Simulation summary

Task: estimate the transition-state theory on r²SCAN+rVV10 result for the reaction MoO2Cl2 → MoO2Cl* + Cl* at a full inhibitor layer of HCOOH (bound by HCOOH → CHO2* + ½ H2; 5.6 per nm²) on clean (100) surface of TiN (cell footprint 1.78 nm², gas pressure set to 10 Pa) (remark: not checked against measurements; from a constrained structure, not a true saddle; other bonds change too; the inhibitors move aside, over an unknown barrier; the product can fall back, so it assumes a further step that takes 1 s; with estimated vibrations).
Answer: log10 of the net rate per site in s⁻¹, ignoring competing reactions (250 °C) -14.9, log10 of the net rate per site in s⁻¹, ignoring competing reactions (400 °C) -14.6 and log10 of the net rate per site in s⁻¹, ignoring competing reactions (550 °C) -14.5

Q: What does transition-state theory on optB88-vdW//r²SCAN+rVV10 give for the reaction O-H* + EtI → O-C2H5* + HI (EtI = iodoethane) on amorphous Al2O3 with 7.2 OH per nm² (1.11 nm² cell, gas at 10 Pa) (remark: r2SCAN+rVV10 missed its lab check on sticking probabilities; one patch of a glass that a learned potential made; other bonds change too; the slab has a lower form)?
A: The log10 of the net rate per site in s⁻¹, ignoring competing reactions (150 °C) is -1.7, the log10 of the net rate per site in s⁻¹, ignoring competing reactions (250 °C) is -1.4, the log10 of the net rate per site in s⁻¹, ignoring competing reactions (350 °C) is -1.3 and the log10 of the net rate per site in s⁻¹, ignoring competing reactions (450 °C) is -1.1.

Q: What does transition-state theory on r²SCAN+rVV10 give for the reaction HfCp(NMe2)3 → Hf(C5H5)(NMe2)2* + NMe2* (HfCp(NMe2)3 = (cyclopentadienyl)tris(dimethylamido)hafnium) on amorphous HfO2 with 6.7 OH per nm² (1.19 nm² cell, gas at 10 Pa) (remark: this method missed its lab check on sticking probabilities; a higher saddle may lie on the way; includes a rearrangement of the surface; no saddle was found; one patch of a glass that a learned potential made; the path is probably at a poor site; the product can fall back, so it assumes a further step that takes 1 s; with estimated vibrations)?
A: The log10 of the net rate per site in s⁻¹, ignoring competing reactions (150 °C) is -3.7, the log10 of the net rate per site in s⁻¹, ignoring competing reactions (250 °C) is -6.6, the log10 of the net rate per site in s⁻¹, ignoring competing reactions (350 °C) is -8.8 and the log10 of the net rate per site in s⁻¹, ignoring competing reactions (450 °C) is -10.4.

Q: What does transition-state theory on r²SCAN+rVV10 give for the reaction [C5H7O2]* + Mo(MeCp)(CO)2(NO) → [C5H7O2]Mo(MeCp)(CO)(NO)* + CO (Mo(MeCp)(CO)2(NO) = dicarbonyl(methylcyclopentadienyl)(nitrosyl)molybdenum) at a full inhibitor layer of acetylacetone (enol) (bound by Hacac + NH2* → C5H7O2* + NH3; 3.4 per nm²) on amorphous Si₃N₄ with 4.3×10¹⁴ cm⁻² NH₂ and 4.3×10¹⁴ cm⁻² NH (cell footprint 1.16 nm², gas pressure set to 10 Pa) (remark: not checked against measurements; from a constrained structure, not a true saddle; its edge-sharing tetrahedra may be unusually reactive; one patch of a glass that a learned potential made; the slab has a lower form; with estimated vibrations)?
A: The log10 of the net rate per site in s⁻¹, ignoring competing reactions (150 °C) is -14.8, the log10 of the net rate per site in s⁻¹, ignoring competing reactions (250 °C) is -12.3 and the log10 of the net rate per site in s⁻¹, ignoring competing reactions (350 °C) is -10.6.

Task: estimate the transition-state theory on optB88-vdW//r²SCAN+rVV10 result for the reaction Ru(tmm)(CO)3 → C7H5O3Ru* + H* (by C-H scission; Ru(tmm)(CO)3 = tricarbonyl(trimethylenemethane)ruthenium) at a full inhibitor layer of butanethiol (bound by BuSH → C4H9S* + ½ H2; 5.4 per nm²), less one molecule per cell, on clean (111) facet of Pt (cell footprint 1.67 nm², gas pressure set to 10 Pa) (remark: not checked against measurements; an unconfirmed saddle; assumes that the H is carried off; with estimated vibrations).
Answer: log10 of the net rate per site in s⁻¹, ignoring competing reactions (150 °C) -8.7, log10 of the net rate per site in s⁻¹, ignoring competing reactions (250 °C) -7.4 and log10 of the net rate per site in s⁻¹, ignoring competing reactions (350 °C) -6.5

Q: What does transition-state theory on r²SCAN+rVV10 give for the reaction Ta(NtBu)(NMe2)3 → C10H26N4Ta* + H* (by C-H scission; Ta(NtBu)(NMe2)3 = (tert-butylimido)tris(dimethylamido)tantalum) at a full inhibitor layer of (dimethylamino)trimethylsilane (bound by SiMe3(NMe2) → SiC5H14N* + ½ H2; 2.0 per nm²) on clean (110) facet of W (cell footprint 1.48 nm², gas pressure set to 10 Pa) (remark: not checked against measurements; assumes that the H is carried off; the inhibitors move aside, over an unknown barrier; with estimated vibrations)?
A: The log10 of the net rate per site in s⁻¹, ignoring competing reactions (150 °C) is -12.6, the log10 of the net rate per site in s⁻¹, ignoring competing reactions (250 °C) is -11.5 and the log10 of the net rate per site in s⁻¹, ignoring competing reactions (350 °C) is -10.7.

Q: What does transition-state theory on r²SCAN+rVV10 give for the reaction [S]* + Mo(CO)6 → [S]Mo(CO)5* + CO at a full inhibitor layer of benzenethiol (bound by PhSH → C6H5* + S* + ½ H2; 2.0 per nm²) on clean (110) facet of Mo (cell footprint 1.54 nm², gas pressure set to 10 Pa) (remark: not checked against measurements; an unconfirmed saddle; with estimated vibrations)?
A: The log10 of the net rate per site in s⁻¹, ignoring competing reactions (150 °C) is -2.0, the log10 of the net rate per site in s⁻¹, ignoring competing reactions (250 °C) is -2.3 and the log10 of the net rate per site in s⁻¹, ignoring competing reactions (350 °C) is -2.5.

Q: What does transition-state theory on rev-vdW-DF2//r²SCAN+rVV10 give for the reaction Hf(NMe2)4 → C8H23HfN4* + H* (by C-H scission; Hf(NMe2)4 = tetrakis(dimethylamido)hafnium) at a full inhibitor layer of pyridine (bound by pyridine → pyridine*; 2.5 per nm²), less one molecule per cell, on clean (0001) facet of Ru (cell footprint 1.57 nm², gas pressure set to 10 Pa) (remark: not checked against measurements; assumes that the H is carried off; other bonds change too; the inhibitors move aside, over an unknown barrier; with estimated vibrations)?
A: The log10 of the net rate per site in s⁻¹, ignoring competing reactions (150 °C) is 3.2, the log10 of the net rate per site in s⁻¹, ignoring competing reactions (250 °C) is 1.3 and the log10 of the net rate per site in s⁻¹, ignoring competing reactions (350 °C) is 0.1.